We ran r²SCAN on a (11-20)-oriented surface of SrMgCu2Zn2 [P-3m1] (4.3 Å thick film) and found that its surface energy is 1.00 J/m².
When a (001)-oriented surface of SrV2O6 [C2/c] (5.6 Å thick film) is calculated with vdW-DF2 (remark: doubtful: it includes the strain energy of another functional's geometry), the surface energy is 0.44 J/m².
When a (11-20)-oriented surface of HgZn2S2Se [P3m1] (9.9 Å thick film) is calculated with SCAN+rVV10 (remark: doubtful: it includes the strain energy of another functional's geometry), the surface energy is 0.44 J/m².
When a (0001)-oriented surface of Nb2W3Mo4 [P-3m1] (16.6 Å thick film) is calculated with HISS+SOC (remark: doubtful: it includes the strain energy of another functional's geometry), the surface energy is 3.95 J/m².
We ran r2SCAN+D3(BJ) on a (100)-oriented surface of Hg2ZnTe3 [I-4m2] (11.2 Å thick film) and found that its surface energy is 0.32 J/m².
When a (11-20)-oriented surface of La2PdCuGe2 [P-6m2] (8.6 Å thick film) is calculated with r2SCAN+SOC, the surface energy is 1.30 J/m².
We ran r²SCAN on a (11-20)-oriented surface of Ti3VAl2N2 [P3m1] (5.9 Å thick film) and found that its surface energy is 2.35 J/m².
We ran vdW-DF2 on a (100)-oriented surface of CdHg2Se2Te [Cmc2_1] (6.6 Å thick film) (remark: doubtful: it includes the strain energy of another functional's geometry) and found that its surface energy is 0.20 J/m².